{"formula": "NaZnCdInS4", "sg": "P1", "case": "P1 order with 80% unlike pairs", "xc": "r²SCAN", "energy relative to the Cm order [meV/atom]": 8.175}
{"formula": "AlKSe2", "sg": "I-42d, no. 122", "xc": "MS2", "remark": "doubtful: it includes the strain energy of another functional's geometry", "formation energy [eV/atom]": -1.2}
{"formula": "Ti5Al3", "sg": "I4/mcm", "xc": "GAM", "remark": "doubtful: the average over energy may be far from the value at the Fermi level itself, and can even change the other way", "density of states within about 0.4 eV of the Fermi level [states/eV per atom]": 1.192}
{"formula": "Hg2Mg4SeTe5", "sg": "Cm, no. 8", "xc": "r²SCAN", "mean distance from the Mg site to its 4 nearest neighbours [Å]": 2.763}
{"formula": "SnAl2BaO6", "sg": "P4/mmm, no. 123", "case": "lattice fixed to that of BaTi2SnO6", "xc": "HSE", "calculated band gap [eV]": 0.0}
{"formula": "Ga5N3Se3", "sg": "Pmm2, no. 25", "xc": "r²SCAN", "density of states within about 0.4 eV of the Fermi level [states/eV per atom]": 0.058}
{"formula": "FeV3", "sg": "Pm-3n, no. 223", "case": "lattice fixed to that of V3Rh", "xc": "r²SCAN", "mean distance to the nearest neighbour [Å]": 2.446, "mean distance from the Fe site to its 12 nearest neighbours [Å]": 2.657}
{"formula": "SrPbO2", "sg": "P-3m1", "xc": "HSE", "calculated band gap [eV]": 1.6}